Computed values

Formula, Symmetry, System, Method, Remark, Result
SrCaSi2, Amm2, -, r2SCAN meta-GGA, -, lightness in the CIE L*a*b* color space 69; CIE 1976 a* coordinate -8; color parameter b* 0.00; C* value in CIELAB color space 8
HfMoMn, Imma, -, r2SCAN meta-GGA, -, second-order elastic constant C11 327 GPa; second-order elastic constant C12 101 GPa; second-order elastic constant C13 124 GPa; second-order elastic constant C22 279 GPa; second-order elastic constant C23 93.4 GPa; second-order elastic constant C33 246 GPa
Ho2(C2O4)(HPO3)2·4H2O, P-1, -, r2SCAN meta-GGA, 4f levels left out, calculated energy gap 4.28 eV
monoclinic NaH2ICl8, C2/m, -, r2SCAN+rVV10, -, Vzz(Na) -0.35 ×10²¹ V/m²; EFG asymmetry parameter η at the Na site 0.26; magnitude of e²qQ/h at the Na site 0.876 MHz; highest Na NQR frequency 0.443 MHz; Vzz(H) 2.25 ×10²¹ V/m²; EFG asymmetry parameter η at the H site 0.03
CrNi5Ir2, Pbam, 193Ir Mössbauer spectrum, r2SCAN meta-GGA, -, δ(Ir) relative to metallic Ir 1.19 mm/s
Sr3Au, P4/mmm, -, r2SCAN meta-GGA, -, formation energy per atom -0.39 eV atom⁻¹
orthorhombic intermetallic Hf2NbCo2, Immm, -, r2SCAN meta-GGA, -, nearest-neighbour Nb–Co distance 2.39 Å; nearest-neighbour Hf–Co distance 2.79 Å
tetragonal intermetallic Zr2Zn2Ga, P4/mbm, -, r2SCAN meta-GGA, -, unscreened Drude plasma energy 3.26 eV; lowest of the three principal unscreened plasma energies 2.85 eV; lowest plasmon excitation energy 15.15 eV; solar absorptance of an opaque sample 46 %; visible light transmission (VLT) through a 10 nm film 20 %; width of the hyperbolic frequency range 0.00 eV